DFT results

We ran DFT-r2SCAN on the point defect Gd_Y (14-fold site) in La2Y2O [P4/mmm, tetragonal] (1 in 12) (remark: doubtful: the cells may be in different spin or electronic states, so their differences needn't come from the stated change) and found that its ΔE_sub is 0.2 eV.

When the point defect Sn_Bi (site 1 of 4) in bismuth(I) bromide [P-1, triclinic] (1 in 16) is calculated with SevenNet-l3i5 (machine-learned potential) (remark: doubtful: it includes the strain energy of another functional's geometry), the ΔE_sub is 0.0 eV.

When the (001) surface of Ta2MoO6 [P42/mnm] (17.0 Å film) is calculated with SCAN+rVV10, the work function Φ is 3.6 eV.

We ran DFT-r2SCAN on a neutral Pt-on-Ga antisite in Pt4GaSn [P4/mmm] (24-atom cell, from the pure elements) and found that its formation energy E_f is 3.0 eV.